{"formula": "Pt2GaSi", "sg": "P21/m", "case": "(001) surface, 18.7 Å film", "xc": "r2SCAN meta-GGA", "work function Φ [eV]": 4.2}
{"formula": "F2FeO8P2V", "sg": "P-1, #2", "case": "neutral Vac_{F}, 28-site supercell", "xc": "DD-r2SCANH", "remark": "doubtful", "computed widest gap in the density of states around E_F [eV]": 2.248}
{"formula": "Ga7Te10", "sg": "R32, #155", "case": "Hg_{Ga} (site 1 of 3), substitution level 1/14", "xc": "r2SCAN meta-GGA", "unit-cell parameter a [Å]": 14.62, "lattice parameter c [Å]": 18.21, "average of the 4 shortest interatomic distances from the doping site [Å]": 2.804, "ΔV_atom/V_atom [%]": 1.413}
{"formula": "Au3Sb2", "sg": "Ibam, #72", "case": "Ga_{Sb}, substitution level 1/12", "xc": "SOGGA11", "remark": "doubtful: it includes the strain energy of another functional's geometry", "energy of substitution [eV]": -0.2}
{"formula": "BiCdCl6K", "sg": "P312, #149", "case": "(11-20) facet, slab thickness = 3.5 Å", "xc": "r2SCAN meta-GGA", "average distance from each atom to its closest neighbor [Å]": 2.586, "geometric slab thickness excluding atomic radii [Å]": 3.120, "min. internuclear distance [Å]": 2.406}
{"formula": "Ni2Si2Yb", "sg": "I4/mmm, #139", "xc": "DFT (PBEsol)", "electronic DOS in a window of about ±0.2 eV centered on the Fermi energy [states/eV per atom]": 1.381}
{"formula": "GeLa2Zn3", "sg": "Pmm2, #25", "case": "Hg_{Zn} (next to 2 Ge and 1 Zn), substitution level 1/12", "xc": "r2SCAN meta-GGA", "electronic DOS in a window of about ±0.4 eV centered on the Fermi energy [states/eV per atom]": 0.748}
{"formula": "BaGa5", "case": "(10-10) film, about 8 Å thick, with Au for the outermost Ga", "xc": "rMS-RPBEl", "remark": "doubtful", "electronic DOS in a window of about ±0.2 eV centered on the Fermi energy [states/eV per atom]": 0.406}
{"formula": "AgAuPd2V2", "sg": "C2, #5", "xc": "DFT (PBEsol)", "remark": "doubtful", "ρ [g/cm3]": 11.73, "average distance from each atom to its closest neighbor [Å]": 2.697, "average distance from Au to its 12 nearest neighbors [Å]": 2.748, "average distance from Ag to its 12 nearest neighbors [Å]": 2.750}
{"formula": "Ba4GeP", "sg": "Fddd, #70", "case": "Sb_{Ge}, substitution level 1/4", "xc": "DFT (PBEsol)", "electronic DOS in a window of about ±0.4 eV centered on the Fermi energy [states/eV per atom]": 0.660}
{"formula": "CoF8MgZn2", "sg": "P-1, #2", "xc": "DFT-LDA", "remark": "doubtful: it includes the strain energy of another functional's geometry", "Mg3CoF8–Zn3CoF8 mixing energy (C2/m endmembers as reference) [meV atom⁻¹]": 1.418}
{"formula": "AgCaS3Y", "sg": "P2_1/m, #11", "xc": "MACE-MPA-0 (machine-learned potential)", "remark": "doubtful: the cell is unstable against strain in DFT", "K_0 [GPa]": 54}
{"formula": "As3Nb4PRh4", "sg": "Pm, #6", "xc": "PET-MAD-S 1.6 (machine-learned potential)", "Voigt–Reuss–Hill shear modulus [GPa]": 65.41, "Hill-averaged Young's modulus [GPa]": 177.4, "maximum zone-centre vibrational frequency of the computational cell [cm-1]": 388.5, "NbRhP–NbRhAs mixing energy (Pnma endmembers as reference) [meV atom⁻¹]": -3.520, "Poisson's ratio (Voigt–Reuss–Hill average)": 0.357, "aggregate compressional wave velocity V_P [km s⁻¹]": 5.557}
{"formula": "Fe2MoPt3", "sg": "P4/mmm, #123", "case": "(110) facet, slab thickness = 5.7 Å", "xc": "PET-OMat-S (machine-learned potential)", "surface energy [J m⁻²]": 2.4}
{"formula": "CoNi2Pd", "sg": "P3m1, #156", "case": "(11-20) facet, slab thickness = 3.9 Å", "xc": "PBEsol+DMFT", "largest long-lived d-shell local moment in the paramagnetic state [Bohr magnetons]": 1.792, "largest equal-time local magnetic moment of any d shell [Bohr magnetons]": 1.949}
{"formula": "La2Rh", "sg": "R-3m, #166", "case": "(11-20) facet, slab thickness = 6.4 Å", "xc": "r2SCAN+SOC", "work function Φ [eV]": 2.8}